| Formula | Symmetry | Case | Functional | Remark | Result |
|---|---|---|---|---|---|
| Cr2 Fe1 Te4 | C2/m | Bi_{Te} (5-fold site), 1 out of 16 | DFT (PBEsol) | doubtful | density of states N(E) averaged over approximately EF ± 0.4 eV 0.699 states/eV per atom; DOS spin polarization near EF 16.87 %; net spin magnetization integrated over the cell 22.26 Bohr magnetons; maximum local spin moment 2.944 Bohr magnetons |
| Ge2 La1 Ni1 Pd1 | P4/nmm | - | SOGGA | - | V/N 17.4 Å³ per atom |
| Br6 Mn2 Pb1 | - | I_{Br} (next to 3 Mn) in a sheet, 1 out of 18 | hybrid DFT (HSE06) | - | theoretical width of the largest electronic gap close to EF 4.154 eV; theoretical energy gap between occupied and unoccupied states 4.154 eV; net spin magnetization integrated over the cell 30 Bohr magnetons; maximum local spin moment 4.579 Bohr magnetons |
| CsKS | P4/nmm | - | MVS | - | electron band mass 0.34 m₀ |